[HSE06] Ba2Sr2N2FBr (P2/m) (remark: doubtful: the cell and its end members may not have kept one structure): excess enthalpy over a mechanical mixture of R-3m Ba4N2FBr and R-3m Sr4N2FBr = 27.24 meV per atom